Calculated properties

Q: What does HSE06 fit to orders give for Mg3NiFe2O4(BO3)2 (space group #55) (transition: Curie)?
A: The Curie–Weiss temperature ΘCW from a spin-model fit to HSE06 energies of magnetic orders is 26 K.

Q: What does HSE06 fit to orders give for Fe2AlIrO6 (space group #58) (transition: Néel)?
A: The Curie–Weiss temperature ΘCW from a spin-model fit to HSE06 energies of magnetic orders is -1750 K.

Task: estimate the HSE06 fit to orders result for Sr3Ti2ReO9 (space group #164) (transition: Néel).
Answer: Curie–Weiss temperature ΘCW from a spin-model fit to HSE06 energies of magnetic orders -581 K

Task: estimate the HSE06 fit to orders result for MnFeF5 (space group C2/c) (transition: Curie).
Answer: Curie–Weiss temperature ΘCW from a spin-model fit to HSE06 energies of magnetic orders -380 K

Q: What does HSE06 fit to orders give for Cr4Ti5Si3O20 (space group #5) (transition: Néel)?
A: The Curie–Weiss temperature ΘCW from a spin-model fit to HSE06 energies of magnetic orders is -208 K.

Q: What does HSE06 fit to orders give for SrFe8In4V2O24 (space group #164) (transition: either)?
A: The Curie–Weiss temperature ΘCW from a spin-model fit to HSE06 energies of magnetic orders is -1011 K.

In experiments on V3O5 (monoclinic, high-temperature, C2/c), the Curie-Weiss temperature is -256 K (above the 430 K transition).
Q: What does HSE06 fit to orders give for trivanadium pentoxide (space group #14) (transition: Curie)?
A: The Curie–Weiss temperature ΘCW from a spin-model fit to HSE06 energies of magnetic orders is 74 K.

Q: What does HSE06 fit to orders give for cupric oxide (space group #66) (transition: Néel)?
A: The Curie–Weiss temperature ΘCW from a spin-model fit to HSE06 energies of magnetic orders is -157 K.

Q: What does HSE06 fit to orders give for Mg3V2O5 (space group #12) (transition: Néel)?
A: The Curie–Weiss temperature ΘCW from a spin-model fit to HSE06 energies of magnetic orders is -1190 K.

Q: What does HSE06 fit to orders give for BaMnFe4O8 (space group #162) (transition: Curie)?
A: The Curie–Weiss temperature ΘCW from a spin-model fit to HSE06 energies of magnetic orders is -1414 K.

Task: estimate the HSE06 fit to orders result for tungsten pentoxide (space group #8) (transition: Néel).
Answer: Curie–Weiss temperature ΘCW from a spin-model fit to HSE06 energies of magnetic orders -510 K

Q: What does HSE06 fit to orders give for La2Tc3O9 (space group #197) (transition: Néel)?
A: The Curie–Weiss temperature ΘCW from a spin-model fit to HSE06 energies of magnetic orders is -953 K.